According to DFT-r2SCAN, monoclinic AgCrTiS4 (P2) has a mean electron mass of 3.60 m_e.

According to r2SCAN+rVV10, monoclinic K3Nd2SbTe6 (C2/m) has a mean electron mass of 1.40 m_e.